Calculated properties

* orthorhombic Bi2O6Pu (Immm, No. 71): HSE06 calculated VBM–CBM gap 0.00 eV
* rhombohedral MgSe2Sr (R-3m, No. 166): r²SCAN+rVV10 ΔE(VB1–VB2) 0.14 eV
* La3AuC (P21/m): r²SCAN real part of the dielectric function at 633 nm 1.1, imaginary permittivity ε″ at 633 nm 14
* Ti4AlSn (C2/m): r²SCAN reflectance at a wavelength of 450 nm 52 %, reflectance at a wavelength of 550 nm 54 %, reflectance at a wavelength of 633 nm 54 %, reflectance at a wavelength of 650 nm 55 %
* TlBi(SeO4)2 (R-3): r²SCAN formation energy relative to the convex hull 17 meV per atom, atomisation energy per atom 3.59 eV per atom, ρ_calc 5.84 g/cc, SOC-corrected formation energy -0.841 eV per atom
* rhombohedral BrLa5S4 (R-3m, No. 166): HSE06 calculated VBM–CBM gap 0.00 eV
* trigonal Al2Co2Ge (P-3m1, No. 164): r²SCAN electric field gradient Vzz at Co -1.76 ×10²¹ V/m², EFG asymmetry (Co) 0.00, magnitude of the Co quadrupole coupling constant 17.9 MHz, max. NQR freq. (Co) 3.83 MHz, electric field gradient Vzz at Al -2.40 ×10²¹ V/m², EFG asymmetry (Al) 0.00
* orthorhombic Au3PtSr2 (Pmm2, No. 25): r²SCAN ⟨q_Bader⟩(Sr) 1.47 e, ⟨q_Bader⟩(Pt) -0.91 e, ⟨q_Bader⟩(Au) -0.68 e
* tetragonal Cu6Mg2P5 (I4/mmm, No. 139): r²SCAN avg. Im ε_inter for λ from 800 to 2500 nm 7.5
* monoclinic MoO9P3 (Cc, No. 9): r²SCAN+U per-atom electron population of the occupied Mo(4d) states 4.0, VBM-referenced center of mass of the occupied Mo 4d partial DOS -2.53 eV, per-atom electron population of the occupied P(3p) states 1.0, VBM-referenced center of mass of the occupied P 3p partial DOS -7.00 eV, per-atom electron population of the occupied O(2p) states 4.9, VBM-referenced center of mass of the occupied O 2p partial DOS -4.52 eV
* monoclinic BaPdSi4 (C2/m, No. 12): r²SCAN magnitude of the Pd quadrupole coupling constant 44.5 MHz, max. NQR freq. (Pd) 12.3 MHz
* orthorhombic AlGa2Mn3 (Cmmm, No. 65): r²SCAN d ln M/d ln V 0.84, K 98.4 GPa
* trigonal AgCsFe2I8 (P-3, No. 147): r²SCAN+U+rVV10 nearest-neighbour Fe–I distance 2.55 Å, nearest-neighbour Ag–I distance 3.00 Å, nearest-neighbour Cs–I distance 4.15 Å
* Cs2Mg3H8 (C2/m): r²SCAN me* 0.53 m_e
* monoclinic As3AuHfLa (P21/m, No. 11): r²SCAN ⟨q_Bader⟩(La) 1.67 e, ⟨q_Bader⟩(Hf) 1.84 e, ⟨q_Bader⟩(Au) -0.44 e, ⟨q_Bader⟩(As) -1.02 e
* monoclinic C7H6ClNO (P21/c, No. 14): r²SCAN+rVV10 shifted to the HSE06 gap refractive index n at 23° from [100] (λ = 589 nm) 1.62, RI at 589 nm (along b) 1.91, n (λ = 589 nm, E at 26° to c) 2.21